First-principles data

Tl3PO3S [P6_3, no. 173] was studied in r²SCAN+rVV10, where its electrons per atom (filled shells, O 2p) equals 4.9, its band centre from the valence band top (filled shells, O 2p) equals -3.39 eV, its electrons per atom (filled shells, S 3p) equals 4.5 and its band centre from the valence band top (filled shells, S 3p) equals -1.80 eV.